DFT results

[r²SCAN] a-InGaZnO4 (cooling rate 270 K/ps), Ga atom (bonded to 4 O; 2.54 Å from the defect) at interstitial H (charge -1; as H on metal; nearest metals Zn at 1.7 Å, In at 1.8 Å, Ga at 2.5 Å, Zn at 3.3 Å and Zn at 3.3 Å) (remark: not checked against measurements; a learned potential made the glass; usually not the lowest form at this charge; without the cell's charged background, about 0.2 eV higher per unit of positive charge; with the core hole its sign may differ): initial-state Ga 1s core-level binding energy shift relative to the Ga average in the defect-free film = -0.16 eV, Ga 1s binding energy shift without final-state effects, relative to the same atom in the absence of the defect = 0.04 eV